1. hexagonal La₂O₃ [#164], oxygen self-interstitial paired with an oxygen self-interstitial, charge -1, spin 1/2, about C1 symmetry, nucleus: La with 7 O at 2.32 to 2.78 Å, 4.81 Å from the atom with the most spin: r2SCAN on HSE06 geometries (remark: this charge is never the stable one) net spin within the atom's Voronoi cell 0.008 electrons
2. 4H-SiC, scandium substitutional on silicon paired with oxygen in an interstitial position, 4H polytype, charge +1, spin 1, on the quasi-cubic site of Si, about C1 symmetry, nucleus: Sc with 1 O at 2.03 Å and 5 C at 2.08 to 2.63 Å, part of the defect, 2.48 Å from the atom with the most spin: r2SCAN on HSE06 geometries (remark: the ground state is unsure) net spin within the atom's Voronoi cell 0.154 electrons
3. cubic Y2O3 [Ia-3], Si on Y's site next to a vacancy of O, charge 0, spin 1/2, on the Y site with 6 O at a mean 2.28 Å, about C1 symmetry, nucleus: Y with 5 O at 2.17 to 2.33 Å, 3.95 Å from the atom with the most spin: HSE06 (remark: this charge is never the stable one) net spin within the atom's Voronoi cell 0.075 electrons, local s-channel spin population (PAW-sphere projection) 0.004 electrons, p-projected spin magnetization within the atom's PAW sphere 0.015 electrons, d-orbital spin population in the atom's PAW sphere 0.016 electrons, f-projected spin magnetization within the atom's PAW sphere 0.001 electrons
4. diamond-cubic Ge, vanadium in an interstitial position, at the measured lattice, charge +1, spin 2, about Td symmetry, nucleus: V with 10 Ge at 2.57 to 2.87 Å, part of the defect and with the most spin: HSE06 (remark: a mean over unlike nuclei or directions) net spin within the atom's Voronoi cell 3.092 electrons, local s-channel spin population (PAW-sphere projection) 0.024 electrons, p-projected spin magnetization within the atom's PAW sphere 0.025 electrons, d-orbital spin population in the atom's PAW sphere 2.768 electrons
5. periclase (MgO), nitrogen substitutional on oxygen paired with a titanium substitutional on magnesium, charge -1, spin 1, about C2 symmetry, nucleus: Ti with 1 N at 2.08 Å and 5 O at 2.19 to 2.20 Å, part of the defect and with the most spin: DD-PBE0 on HSE06 geometries net spin within the atom's Voronoi cell 1.672 electrons
6. rutile SnO₂ [#136], technetium substitutional on tin, charge +2, spin 1/2, about D2h symmetry, nucleus: Tc with 6 O at 1.89 to 1.93 Å, part of the defect and with the most spin: DD-PBE0 on HSE06 geometries net spin within the atom's Voronoi cell 0.842 electrons
7. theta-Al₂O₃, magnesium substitutional on aluminum paired with a silicon substitutional on aluminum, charge -1, spin 1/2, on the Al site with 4 O at a mean 1.77 Å and the Al site with 6 O at a mean 1.93 Å, about C1 symmetry, nucleus: Si with 4 O at 1.68 to 1.77 Å, part of the defect and with the most spin: HSE06 (remark: this charge is never the stable one) net spin within the atom's Voronoi cell 0.377 electrons, local s-channel spin population (PAW-sphere projection) 0.070 electrons, p-projected spin magnetization within the atom's PAW sphere 0.091 electrons, d-orbital spin population in the atom's PAW sphere 0.033 electrons
8. monoclinic HfO₂ [#14], palladium substitutional on hafnium, charge +1, spin 1/2, about C1 symmetry, nucleus: Hf with 7 O at 2.04 to 2.26 Å, 4.73 Å from the atom with the most spin: HSE06 net spin within the atom's Voronoi cell 0.001 electrons
9. diamond cubic Si, indium at a substitutional site paired with tellurium at a substitutional site, charge 0, spin 1/2, about C3v symmetry, nucleus: Si with 4 Si at 2.35 to 2.36 Å, 5.77 Å from the atom with the most spin, mean of 6 alike: r2SCAN on HSE06 geometries (remark: the cell is far too small for this state) net spin within the atom's Voronoi cell 0.007 electrons
10. wurtzite GaN [#186], iron substitutional on gallium paired with a silicon substitutional on gallium, charge +1, spin 5/2, about C1 symmetry, nucleus: Si with 4 N at 1.77 to 1.79 Å, part of the defect, 3.18 Å from the atom with the most spin: DD-PBE0 on HSE06 geometries net spin within the atom's Voronoi cell 0.011 electrons
11. wurtzite AlN [P63mc], Pt on Al's site, charge 0, spin 3/2, about C3v symmetry, nucleus: Pt with 4 N at 2.09 to 2.10 Å, part of the defect and with the most spin: DD-PBE0 on HSE06 geometries net spin within the atom's Voronoi cell 1.519 electrons
12. zircon (ZrSiO₄), phosphorus substitutional on silicon paired with a missing zirconium atom, charge 0, spin 1/2, about C1 symmetry, nucleus: Si with 4 O at 1.63 Å, 3.46 Å from the atom with the most spin: DD-PBE0 on HSE06 geometries (remark: this charge is never the stable one) net spin within the atom's Voronoi cell 0.000 electrons
13. zinc-blende InP, tin substitutional on indium paired with a missing phosphorus atom, charge +1, spin 1/2, about Cs symmetry, nucleus: Sn with 3 P at 2.61 Å, part of the defect, 3.85 Å from the atom with the most spin: DD-PBE0 on HSE06 geometries (remark: this charge is never the stable one) net spin within the atom's Voronoi cell 0.106 electrons
14. zinc-blende Si₀.₅Ge₀.₅, silver substitutional on silicon, an ordered alloy, charge -1, spin 1, about C3v symmetry, nucleus: Ge with 4 Si at 2.40 to 2.41 Å, 6.05 Å from the atom with the most spin, mean of 6 alike: HSE06 (remark: the ground state is unsure) net spin within the atom's Voronoi cell 0.032 electrons, local s-channel spin population (PAW-sphere projection) 0.003 electrons, p-projected spin magnetization within the atom's PAW sphere 0.018 electrons, d-orbital spin population in the atom's PAW sphere 0.001 electrons
15. ordered Hf₀.₅Zr₀.₅O₂ [#7], yttrium substitutional on hafnium paired with hydrogen in an interstitial position, polar orthorhombic phase, Hf and Zr in alternate (001) planes, charge -1, spin 1/2, about C1 symmetry, nucleus: Zr with 7 O at 2.10 to 2.30 Å and 1 H at 2.57 Å, with the most spin: DD-PBE0 on HSE06 geometries (remark: this charge is never the stable one) net spin within the atom's Voronoi cell 0.329 electrons
16. diamond (C), beryllium at a substitutional site paired with magnesium at a substitutional site, charge +1, spin 1/2, about Cs symmetry, nucleus: C with 4 C at 1.53 to 1.55 Å, 2.37 Å from the atom with the most spin, mean of 2 alike: r2SCAN on HSE06 geometries net spin within the atom's Voronoi cell 0.031 electrons